Calculated properties

* 2H-AlN, boron substituting for aluminum neighboring magnesium substituting for aluminum, charge +1, spin 1, about Cs symmetry, nucleus: Al with 4 N at 1.87 to 1.91 Å, 6.03 Å from the atom with the most spin: r²SCAN on HSE06 geometries (remark: the isotropic part lacks core polarization) a_iso(²⁷Al) -11.7 MHz, axial part b of the aluminum-27 hyperfine interaction (A∥ = A_iso + 2b) 0.65 MHz
* α-Al2O3, interstitial tantalum atom, charge -1, spin 1, about C1 symmetry, nucleus: Al with 6 O at 1.82 to 1.98 Å, 5.03 Å from the atom with the most spin: r²SCAN on HSE06 geometries (remark: this charge is never the stable one; the ground state is unsure; the isotropic part lacks core polarization) a_iso(²⁷Al) 10.8 MHz, axial part b of the aluminum-27 hyperfine interaction (A∥ = A_iso + 2b) 0.68 MHz